Computed values

GeBi2Te4 (R-3m, #166), 2D form, 1 layer
functional: rev-vdW-DF2
electron affinity: 4.38 eV

LiCaGaAs2 (P3m1), (11-20) surface, 8.3 Å film
functional: hybrid DFT (HSE06)
electron affinity: 3.20 eV

4H-GaSe, 2D form, 2 layers
functional: DFT (LDA)
electron affinity: 4.42 eV
measured: GaSe (phase not stated): electron affinity 3.35 eV

B6P (R-3m, #166), (0001) face, 7.9 Å film
functional: optB88-vdW
electron affinity: 4.43 eV

matlockite-type PbFBr, 2D form, 2 layers
functional: HSE06@PBE
electron affinity: 4.06 eV

3R-MoS2 (R3m, #160), 2D form, 3 layers
functional: DFT-PBE
remark: doubtful
electron affinity: 4.10 eV
measured: MoS2 (P63/mmc): electron affinity 4 eV

CdSe, thin film exposing the (10-10) face, about 11 Å thick
functional: DFT-PBEsol
electron affinity: 4.44 eV

In2AlP2As (Imm2), (010) surface, 12.4 Å film
functional: rev-vdW-DF2
electron affinity: 4.22 eV

Bi2OSe2 (P4/nmm, #129), (100) face, 6.1 Å film
functional: DFT-PBEsol
electron affinity: 4.76 eV

ZnGeN2 (R3m, #160), (11-20) face, 6.4 Å film
functional: DFT (LDA)
electron affinity: 5.17 eV

SnGeS2 (Pmc21), sheet, 1 layer
functional: rev-vdW-DF2
remark: doubtful
electron affinity: 3.29 eV

Si2GeSn (R3m), (11-20) surface, 6.1 Å film, hydrogen-capped
functional: DFT-PBE
electron affinity: 3.33 eV

wurtzite LiBr (P6_3mc, #186), (10-10) face, 3.6 Å film
functional: DFT-PBEsol
electron affinity: 1.88 eV

SrCaTi2O6 (I-42m, #121), (100) face, 8.2 Å film
functional: DFT (r2SCAN)
electron affinity: 3.54 eV

Ta2O5 (Cmmm, #65), (010) face, 13.1 Å film
functional: DFT (r2SCAN)
electron affinity: 4.49 eV
measured: Ta2O5 (phase not stated): electron affinity 3.3 eV

rhombohedral Sb2Te3, 2D form, 2 layers
functional: HSEsol
electron affinity: 4.41 eV